With PET-OMat-S (machine-learned potential), we obtain for Hf substituting for Y (next to 6 S) in Y6Se2S3 [C2/m] (1 in 18) a substitution energy of 1.9 eV. Calculations on Al substituting for Mo in MoP [P3m1] (1 in 18) with r²SCAN yield a substitution energy of 2.4 eV. Calculations on As₂Be₄PRb [C2/m, monoclinic] with GGA-PBEsol yield an energy of mixing from RbBe4P3 and RbBe4As3 in the R-3m structure of 4.352 meV/atom. Calculations on the point defect Ga_In (site 1 of 2) in Ag₂In₂Se₆Si [Cc, monoclinic] (1/8 substitution) with r²SCAN yield a lattice constant a of 12.74 Å, a lattice constant b of 7.529 Å, a lattice constant c of 12.71 Å, a mean distance from the doped site to its 4 nearest neighbours of 2.453 Å and a change in volume per atom of -0.966 %. With HSE, we obtain for Bi substituting for Cu in delafossite CuAlO2 [R-3m] (1 in 13) a calculated widest gap near the Fermi level of 1.146 eV, a calculated gap between filled and empty levels of 1.146 eV and a net spin moment of the cell of 2 μB. Calculations on Al₅AuNi₂ [P2, monoclinic] with EAM (force field) yield a volume of 15 Å³/atom. Calculations on a (100)-oriented Al₃CoRu₂ surface [P4/nmm, tetragonal] (d_slab = 10.4 Å) with SevenNet-0 (machine-learned potential) yield a surface energy of 2.3 J/m2. Calculations on a (100)-oriented Pd₂Sn₂Y surface [P4/nmm, tetragonal] (d_slab = 4.4 Å) with HSE yield a density of states within about 0.2 eV of the Fermi level of 0.412 states/eV per atom. With PET-OMat-S (machine-learned potential), we obtain for the point defect Va_W (q = 0) (site 1 of 3) in Mo₃N₇TaW₃ [Cm, monoclinic] (42-atom simulation cell, with respect to the elemental phases) a formation energy of -1.4 eV. With r²SCAN, we obtain for Ba₆IrO₂ [C2/m, monoclinic] a lattice constant a of 15.07 Å, a lattice constant b of 4.428 Å and a lattice constant c of 12.28 Å. With HSE, we obtain for the point defect Co_Ni in Ba₃CaNi [R3̄m, rhombohedral] (1/7 substitution) a density of states within about 0.4 eV of the Fermi level of 0.684 states/eV per atom. With GGA-PBEsol, we obtain for the point defect Va_Fe (q = 0) in Fe₆Ge₆Zr [P6/mmm, hexagonal] (39-atom simulation cell, with respect to the elemental phases) (remark: not the ground state) a formation energy of 0.7 eV. With GGA-PBEsol, we obtain for CaIrTa [P4/nmm, tetragonal] a formation energy of -0.4 eV/atom. Calculations on the point defect Au_Ir in IrNi₂Rh [I4̄m2, tetragonal] (1/9 substitution) with r2SCAN+rVV10 yield a density of states within about 0.4 eV of the Fermi level of 1.302 states/eV per atom. With r2SCAN+D3(BJ), we obtain for BSe [Fmm2, orthorhombic] a formation energy of -0.2 eV/atom. Calculations on Ge₄NiPt₃Si₄ [P4/mmm, tetragonal] with PBEsol+DMFT yield a largest lasting moment of a d shell in the paramagnet of 0.034 μB, a largest instantaneous moment of a d shell of 0.976 μB and a mass enhancement of the quasiparticles of 1.013.